Simulation summary

crystal & case & method & remark & result \\
\hline
gaseous Ni(MeCp)F⁺ & cation of: fluoro(methylcyclopentadienyl)nickel & ωB97M-V//ωB97X-D3(BJ) & spin-contaminated & multiplicity of the most stable spin state 2 \\
gaseous IrCl(PF3)⁺ & cation of: chloro(trifluorophosphine)iridium & ωB97M-V//ωB97X-D3(BJ) & - & multiplicity of the most stable spin state 2 \\
gaseous RuF5 & name: ruthenium pentafluoride & ωB97M-V//ωB97X-D3(BJ) & - & multiplicity of the most stable spin state 4 \\
gaseous V(OSiMe3)4 & - & ωB97M-V//PBE0-D3(BJ) & - & multiplicity (2S + 1) of the ground state 2 \\
gaseous HfCpH⁻ & anion of: (cyclopentadienyl)hydridohafnium & ωB97M-V//ωB97X-D3(BJ) & - & multiplicity of the most stable spin state 2 \\
gaseous MoCp(OH)⁺ & cation of: (cyclopentadienyl)(hydroxo)molybdenum & ωB97M-V//ωB97X-D3(BJ) & - & multiplicity of the most stable spin state 4 \\
gaseous Si(CH2)(CH3)(N(CH3)2)2 & - & ωB97M-V//ωB97X-D3(BJ) & - & lowest-energy spin multiplicity 2 \\
gaseous AlMe(vinyl)⁻ & anion of: methyl(vinyl)aluminium & ωB97M-V//ωB97X-D3(BJ) & - & multiplicity of the most stable spin state 1 \\
gaseous IrF3 & - & ωB97M-V//PBE0-D3(BJ) & - & multiplicity (2S + 1) of the ground state 3 \\
gaseous AsFCl⁻ & anion of: chlorofluoroarsenic & ωB97M-V//ωB97X-D3(BJ) & - & multiplicity of the most stable spin state 1 \\
gaseous RhCp(thf)⁻ & in loosely held pieces, anion of: (cyclopentadienyl)(tetrahydrofuran)rhodium & ωB97M-V//ωB97X-D3(BJ) & a ground state's spin is unsure & multiplicity of the most stable spin state 4 \\
gaseous B(AsH3) & name: (arsine)boron & ωB97M-V//ωB97X-D3(BJ) & - & multiplicity of the most stable spin state 2 \\